Simulation summary

Within r²SCAN, LiSb2 (space group P4/mmm) is found to have a calculated band gap of 0.00 eV.
Sr3PbS4 (space group Pm-3m) was studied in HSE, where its calculated band gap equals 1.93 eV.
RbInO2 (space group I-42d) was studied in r²SCAN, where its calculated band gap equals 2.24 eV.
Sc4NCl6 (space group Pbam) was studied in r2SCAN+rVV10, where its calculated band gap equals 0.00 eV.
ordered K2Mg0.5Zn0.5O2 (space group Pbam) (start: r²SCAN) was studied in GW (G0W0 from r2SCAN), where its calculated band gap equals 4.86 eV.
CsInO2 (space group I-42d) was studied in DD-r2SCANH with spin-orbit coupling, where its calculated band gap equals 4.68 eV.
Within GGA-PBE, Hf4N5 (space group C2/m) is found to have a calculated band gap of 0.00 eV.
Within r2SCAN+rVV10, BaHSI (space group P6_3mc) is found to have a calculated band gap of 4.10 eV.